Computed values

DFT-PBE run on Ti3MoCo2 (space group Fmm2), +2% uniaxial strain along [100] finished: maximum first-shell Mo–neighbour separation r_max = 3.180 Å, average strain perpendicular to the loading direction = -0.554 %
r2SCAN+rVV10 run on Cd2Pb2SSe3 (space group Pm) (remark: doubtful: it includes the strain energy of another functional's geometry) finished: heat of formation = -0.68 eV atom⁻¹
DFT-PBEsol run on AuCuSb (space group Pmm2) finished: electronic density of states near the Fermi level (within about 0.2 eV) = 0.366 states/eV per atom
PET-OMat-S (machine-learned potential) run on chromium hafnium niobium nitride CrHf4NbN6 (space group P-3m1) finished: heat of formation = -1.45 eV atom⁻¹